{"compound": "bare TiN(100)", "system": "reaction MoO2Cl2 → MoO2Cl* + Cl* at a full inhibitor layer of 2,2,6,6-tetramethyl-3,5-heptanedione (enol) (bound by Hthd → C11H19O2* + ½ H2; 1.7 per nm²), 1.78 nm² cell, gas at 10 Pa", "method": "transition-state theory on optB88-vdW//r²SCAN+rVV10", "remark": "not checked against measurements; from a constrained structure, not a true saddle; its electronic state is in doubt; the rate leaves out the wait in a deeper state, so may be far too fast; the top may be a constrained point on the way into the layer; with estimated vibrations", "log10 of the reverse rate constant in s⁻¹ (400 °C)": -6.4, "log10 of the reaction probability per collision (400 °C)": 0.0}